Crystal, Symmetry, Case, Functional, Remark, Relative lowering of the 300 K lattice thermal conductivity [%], Defect contribution to the thermal resistivity at 300 K [m K/kW]
4H-SiC, -, "C-site H (H_C), 4H polytype, H displaced from the quasi-cubic C site, q = +1, defect density 1e20 cm^-3, without phonon-carrier scattering, orientation-averaged", PBEsol (partly with r2SCAN force constants) + T-matrix and Boltzmann transport, "the same calculation in r2SCAN missed its lab check on dopants that give free carriers; the defect's scattering is probably a little low; from a small supercell, whose images affect the defect strongly; rough, as an atom is too loosely held to be harmonic", 72, 6.1
ZnInGaO₄, "R3m, rhombohedral", "In-site As (As_In), ordered cell, q = +2, no phonon-electron scattering, n_def = 1e20 cm⁻³, isotropic average", r2SCAN + T-matrix and Boltzmann transport, "this method missed its lab check on dopants that give free carriers; the defect's scattering is probably a little low; the real, disordered material conducts heat much less well; probably a little high, from the phonon mesh", 14, 6.4
monoclinic HfO₂, "P2₁/c, monoclinic", "Hf-site Sn (Sn_Hf), defects of charge -2 at 1×10²⁰ cm⁻³, no scattering by free electrons or holes, mean over crystal directions", HSE06 (partly with r2SCAN force constants) + T-matrix and Boltzmann transport, the same calculation in r2SCAN missed its lab check on dopants that give free carriers; the defect's scattering is probably a little low; the host's anharmonic force constants fit less well than usual, 17, 16
zinc-blende AlSb, -, "Sb-site Si (Si_Sb), N_defect = 1e20 cm^-3, charge state -1, free-carrier scattering omitted", r2SCAN + T-matrix and Boltzmann transport, this method missed its lab check on dopants that give free carriers; the defect's scattering is probably a little low, 49, 15
BN, F-43m, "La on B's site, neutral, 1e20 defects/cm³", HSE06 (partly with r2SCAN force constants) + T-matrix and Boltzmann transport, "the same calculation in r2SCAN missed its lab check; from a small supercell, whose images affect the defect strongly", 71, 2.7
zinc-blende AlAs, F-43m, "O on As's site, charge +1, O relaxed off the site, no free-carrier scattering, 1e20 defects/cm³", r2SCAN + T-matrix and Boltzmann transport, this method missed its lab check on dopants that give free carriers; the defect's scattering is probably a little low, 67, 21
zinc-blende GeSi, F-43m, "Re on Si's site, ordered model, charge -1, no free-carrier scattering, 1e20 defects/cm³", r2SCAN + T-matrix and Boltzmann transport, "this method missed its lab check on dopants that give free carriers; the real, disordered material conducts heat much less well", 70, 18
β-Ga₂O₃, -, "Ga-site Co (Co_Ga), 1 × 10²⁰ charge-neutral defects per cm³ on octahedral gallium sites, mean over crystal directions", HSE06 (partly with r2SCAN force constants) + T-matrix and Boltzmann transport, "the same calculation in r2SCAN missed its lab check; probably a little high, from the phonon mesh", 3.4, 2.2
zinc-blende GaAs, F-43m, "Cl on As's site, neutral, Cl relaxed off the site, 1e20 defects/cm³", r2SCAN + T-matrix and Boltzmann transport, "this method missed its lab check; rough, as an atom is too loosely held to be harmonic", 69, 52
zinc-blende InAs, "F-43m, cubic", "As-site P (P_As), N_defect = 1E+20 cm-3, zero defect charge", r2SCAN + T-matrix and Boltzmann transport, this method missed its lab check; the host's gap nearly or wholly closes in this functional, 9.6, 4.4
C, "Fd-3m, cubic", "substitutional N atom (N_C), neutral charge state, 1 unpaired electron, defect concentration 1 × 10²⁰ cm⁻³", PBEsol (partly with r2SCAN force constants) + T-matrix and Boltzmann transport, "the same calculation in r2SCAN missed its lab check; leaves out scattering by the defect's spin or reorientation; from a small supercell, whose images affect the defect strongly", 51, 0.45
zinc-blende GaSb, "F-43m, cubic", "Ga-site P (P_Ga), N_defect = 1E+20 cm-3, zero defect charge", r2SCAN + T-matrix and Boltzmann transport, "this method missed its lab check; rough, as its electronic state depends on the k-points", 67, 56
diamond cubic Si, -, "Mo interstitial (Moᵢ), N_defect = 1E+20 cm-3, zero defect charge", HSE06 (partly with r2SCAN force constants) + T-matrix and Boltzmann transport, "the same calculation in r2SCAN missed its lab check; from a small supercell, whose images affect the defect strongly", 59, 8.2
zinc-blende InP, -, "P-site F (F_P), 1E20 defects/cm3 of charge +2, F relaxes away from the ideal site, phonon scattering by carriers not included", HSE06 (partly with r2SCAN force constants) + T-matrix and Boltzmann transport, "the same calculation in r2SCAN missed its lab check on dopants that give free carriers; the defect's scattering is probably a little low; rough, as a distortion around the defect is nearly unstable", 78, 51
MgO, Fm-3m, "Co on Mg's site, neutral, 3 unpaired electrons, 1e20 defects/cm³", HSE06 (partly with r2SCAN force constants) + T-matrix and Boltzmann transport, the same calculation in r2SCAN missed its lab check; leaves out scattering by the defect's spin or reorientation, 16, 3.5
zinc-blende GaP, -, "Ga-site As (As_Ga), N_defect = 1E+20 cm-3, zero defect charge", HSE06 (partly with r2SCAN force constants) + T-matrix and Boltzmann transport, "the same calculation in r2SCAN missed its lab check; from a small supercell, whose images affect the defect strongly; the force constants are rough", 76, 27
bixbyite In2O3, Ia-3, "C on O's site, charge -1, 1 unpaired electron, no free-carrier scattering, 1e20 defects/cm³", HSE06 (partly with r2SCAN force constants) + T-matrix and Boltzmann transport, the same calculation in r2SCAN missed its lab check on dopants that give free carriers; the defect's scattering is probably a little low; leaves out scattering by the defect's spin or reorientation; the change in the bonds probably reaches beyond the atoms calculated, 9.6, 8.3
hexagonal GaN, -, "N-site Si (Si_N), defects of charge -1 at 1×10²⁰ cm⁻³, no scattering by free electrons or holes, mean over crystal directions", r2SCAN + T-matrix and Boltzmann transport, this method missed its lab check on dopants that give free carriers; the defect's scattering is probably a little low; the change in the bonds probably reaches beyond the atoms calculated, 46, 3.5
wurtzite ZnO, "P6₃mc, hexagonal", "O-site C (C_O), 1×10^20 uncharged defects per cm³, each with 2 unpaired electrons, mean over directions", HSE06 (partly with r2SCAN force constants) + T-matrix and Boltzmann transport, "the same calculation in r2SCAN missed its lab check; leaves out scattering by the defect's spin or reorientation; the change in the bonds probably reaches beyond the atoms calculated; from a small supercell, whose images affect the defect strongly", 39, 12
argutite (GeO₂), -, "Ge-site Sb (Sb_Ge), defects of charge +1 at 1×10²⁰ cm⁻³, no scattering by free electrons or holes, mean over crystal directions", PBEsol (partly with r2SCAN force constants) + T-matrix and Boltzmann transport, the same calculation in r2SCAN missed its lab check on dopants that give free carriers; the defect's scattering is probably a little low, 9.1, 2.2
monoclinic ZrO₂, "P2₁/c, monoclinic", "Zr-site As (As_Zr), defects of charge -1 at 1×10²⁰ cm⁻³, no scattering by free electrons or holes, mean over crystal directions", HSE06 (partly with r2SCAN force constants) + T-matrix and Boltzmann transport, the same calculation in r2SCAN missed its lab check on dopants that give free carriers; the defect's scattering is probably a little low; the host's anharmonic force constants fit less well than usual, 8.8, 8.7
zinc-blende BAs, -, "O interstitial (Oᵢ), N_defect = 1E+20 cm-3, zero defect charge", HSE06 (partly with r2SCAN force constants) + T-matrix and Boltzmann transport, "the same calculation in r2SCAN missed its lab check; from a small supercell, whose images affect the defect strongly; rough, as an atom is too loosely held to be harmonic", 86, 3.8